DFT results

According to r2SCAN, Oᵢ diffusion in Nb₂N (P3̄1m, No. 162) (remark: not checked against measurements) has a migration energy for three-dimensional diffusion excluding zero-point energy of 2.70 eV and an activation barrier for 3D migration including zero-point vibrational energy of 2.70 eV.